Computed values

ZnCrF6 (space group R-3), at the lattice parameters of ZnPtF6
functional: DFT-PBEsol
average nearest-neighbor distance ⟨dNN⟩: 1.859 Å
mean distance d_avg of the 6 nearest atoms from the Cr site: 1.835 Å

AuTe2I (space group Pmma), +4.5% shear strain between [010] and [100]
functional: DFT-r2SCAN
average nearest-neighbor distance ⟨dNN⟩: 2.884 Å
smallest first-neighbour distance of gold: 2.704 Å
maximum first-shell bond length around gold: 2.721 Å

MnFe3 (space group Pm-3m), +1.5% biaxial strain in the (001) plane, other dimensions held
functional: DFT-PBEsol
remark: doubtful
average nearest-neighbor distance ⟨dNN⟩: 2.434 Å
smallest first-neighbour distance of manganese: 2.434 Å
maximum first-shell bond length around manganese: 2.452 Å

TaWSe4, two-dimensional crystal, +0.75% equibiaxial in-plane strain
functional: DFT-PBEsol
average nearest-neighbor distance ⟨dNN⟩: 2.546 Å
thickness excluding van der Waals radii: 3.349 Å
smallest first-neighbour distance of tungsten: 2.540 Å
maximum first-shell bond length around tungsten: 2.546 Å

La3FeAl2O9 (space group P-3m1), sheared by +1.8% between the [1-100] and [11-20] axes
functional: DFT-PBE
average nearest-neighbor distance ⟨dNN⟩: 2.065 Å
smallest first-neighbour distance of iron: 1.984 Å
maximum first-shell bond length around iron: 2.004 Å

TiSe2O6 (space group P21/c), ε_biax = +1.6% in the (001) plane, all other strains zero
functional: DFT-PBEsol
average nearest-neighbor distance ⟨dNN⟩: 1.744 Å
smallest first-neighbour distance of oxygen: 1.713 Å
maximum first-shell bond length around oxygen: 1.940 Å

Mg2ZnO3 (space group P-3m1), ε = +1.6% along [0001], all other strain components zero
functional: DFT-r2SCAN
average nearest-neighbor distance ⟨dNN⟩: 2.115 Å
smallest first-neighbour distance of oxygen: 2.106 Å
maximum first-shell bond length around oxygen: 2.147 Å

HfIr2NiSi4 (space group Pm), +1.6% biaxial strain in the (010) plane, other dimensions held
functional: DFT-PBE
average nearest-neighbor distance ⟨dNN⟩: 2.409 Å
smallest first-neighbour distance of hafnium: 2.662 Å
maximum first-shell bond length around hafnium: 3.207 Å

WCu (space group P4/mmm), ε_biax = -3% in the (001) plane, all other strains zero
functional: DFT-PBEsol
average nearest-neighbor distance ⟨dNN⟩: 2.540 Å
smallest first-neighbour distance of copper: 2.540 Å
maximum first-shell bond length around copper: 2.675 Å

SbTaC2 (space group P63mc)
functional: DFT-PBE
average nearest-neighbor distance ⟨dNN⟩: 2.109 Å
lattice parameter along the a axis: 3.399 Å
mean distance d_avg of the 4 nearest atoms from the Ta site: 2.060 Å

TaNbO5 (space group P21/m), +3.6% biaxial strain in the (001) plane, other dimensions held
functional: DFT-PBEsol
average nearest-neighbor distance ⟨dNN⟩: 1.968 Å
smallest first-neighbour distance of tantalum: 1.955 Å
maximum first-shell bond length around tantalum: 2.127 Å

TaVO5 (space group P21/m), sheared by +1.12% between the [010] and [001] axes
functional: DFT-PBE
average nearest-neighbor distance ⟨dNN⟩: 1.796 Å
smallest first-neighbour distance of oxygen: 1.604 Å
maximum first-shell bond length around oxygen: 2.016 Å

WMo3Se8 (space group Pmm2), ε_biax = -3.6% in the (010) plane, all other strains zero
functional: rev-vdW-DF2
average nearest-neighbor distance ⟨dNN⟩: 2.515 Å
smallest first-neighbour distance of molybdenum: 2.514 Å
maximum first-shell bond length around molybdenum: 2.518 Å

SrHg (space group Pm-3m)
functional: DFT-PBEsol
remark: doubtful
average nearest-neighbor distance ⟨dNN⟩: 3.408 Å
mean distance d_avg of the 8 nearest atoms from the Hg site: 3.408 Å

CoPtAl2 (space group P4/mmm), on the lattice of CoNiAl2
functional: DFT-PBE
average nearest-neighbor distance ⟨dNN⟩: 2.457 Å
mean distance d_avg of the 8 nearest atoms from the Pt site: 2.569 Å

Ta3V8W (space group R3m), ε_biax = +2.4% in the (0001) plane, all other strains zero
functional: DFT-PBE
average nearest-neighbor distance ⟨dNN⟩: 2.668 Å
smallest first-neighbour distance of vanadium: 2.515 Å
maximum first-shell bond length around vanadium: 2.575 Å

enargite Cu3AsS4, ε_biax = +1.5% in the (001) plane, all other strains zero
functional: DFT-PBEsol
average nearest-neighbor distance ⟨dNN⟩: 2.269 Å
smallest first-neighbour distance of copper: 2.265 Å
maximum first-shell bond length around copper: 2.305 Å

WMoCuAl5 (space group P4/mmm), ε_biax = +1.6% in the (001) plane, all other strains zero
functional: DFT-PBE
average nearest-neighbor distance ⟨dNN⟩: 2.712 Å
smallest first-neighbour distance of tungsten: 2.712 Å
maximum first-shell bond length around tungsten: 2.752 Å

Al5P2As3 (space group Imm2), at the lattice parameters of Ga5P2As3
functional: DFT-r2SCAN
average nearest-neighbor distance ⟨dNN⟩: 2.397 Å
mean distance d_avg of the 4 nearest atoms from the Al site: 2.417 Å

LiBe2SnGe (space group P4/nmm), at the lattice parameters of LiBe2PbGe
functional: DFT-PBE
average nearest-neighbor distance ⟨dNN⟩: 2.571 Å
mean distance d_avg of the 5 nearest atoms from the Sn site: 2.539 Å

NaInI4, two-dimensional crystal
functional: DFT-PBEsol
average nearest-neighbor distance ⟨dNN⟩: 2.939 Å
thickness excluding van der Waals radii: 3.458 Å
lattice parameter along the a axis: 4.281 Å
unit cell dimension b: 7.700 Å
mean distance d_avg of the 6 nearest atoms from the In site: 2.941 Å

SrBaRhO4 (space group I4mm), at the lattice parameters of SrPbRhO4
functional: DFT-PBEsol
average nearest-neighbor distance ⟨dNN⟩: 2.106 Å
mean distance d_avg of the 9 nearest atoms from the Ba site: 2.722 Å

NiCuAl2 (space group P4/mmm), ε_biax = +1% in the (100) plane, all other strains zero
functional: DFT-PBEsol
average nearest-neighbor distance ⟨dNN⟩: 2.512 Å
smallest first-neighbour distance of copper: 2.574 Å
maximum first-shell bond length around copper: 2.973 Å

MgCuBi (space group F-43m), at the lattice parameters of MgCuSn
functional: DFT-PBEsol
average nearest-neighbor distance ⟨dNN⟩: 2.666 Å
mean distance d_avg of the 4 nearest atoms from the Bi site: 2.666 Å

PtSn4 (space group Ccce), ε_biax = +2% in the (001) plane, all other strains zero
functional: DFT-PBEsol
average nearest-neighbor distance ⟨dNN⟩: 2.810 Å
smallest first-neighbour distance of tin: 2.810 Å
maximum first-shell bond length around tin: 3.101 Å

Ga8P3As5 (space group R3m), at the lattice parameters of In8P3As5
functional: DFT-PBEsol
average nearest-neighbor distance ⟨dNN⟩: 2.575 Å
mean distance d_avg of the 4 nearest atoms from the Ga site: 2.603 Å

GdGa3O6 (space group Cm), ε_biax = +3.6% in the (001) plane, all other strains zero
functional: DFT-PBE
average nearest-neighbor distance ⟨dNN⟩: 1.949 Å
smallest first-neighbour distance of oxygen: 1.840 Å
maximum first-shell bond length around oxygen: 2.349 Å

TiTaNbC3 (space group I4mm), at the lattice parameters of VTaNbC3
functional: DFT (LDA)
average nearest-neighbor distance ⟨dNN⟩: 2.133 Å
mean distance d_avg of the 6 nearest atoms from the Ti site: 2.157 Å

Mg2CdHg3O6 (space group R3), ε_biax = +2% in the (0001) plane, all other strains zero
functional: DFT-PBEsol
average nearest-neighbor distance ⟨dNN⟩: 2.095 Å
smallest first-neighbour distance of cadmium: 2.169 Å
maximum first-shell bond length around cadmium: 2.260 Å

Al2PAs (space group Pm), at the lattice parameters of Ga2PAs
functional: DFT-PBEsol
average nearest-neighbor distance ⟨dNN⟩: 2.386 Å
mean distance d_avg of the 4 nearest atoms from the Al site: 2.402 Å

cubic CsSnBr3, ε_biax = +1% in the (110) plane, all other strains zero
functional: DFT-r2SCAN
average nearest-neighbor distance ⟨dNN⟩: 3.177 Å
smallest first-neighbour distance of cesium: 4.131 Å
maximum first-shell bond length around cesium: 4.172 Å

Ga3AlN4 (space group P3m1), +1% biaxial strain in the (0001) plane, other dimensions held
functional: DFT (LDA)
average nearest-neighbor distance ⟨dNN⟩: 1.923 Å
smallest first-neighbour distance of gallium: 1.936 Å
maximum first-shell bond length around gallium: 1.951 Å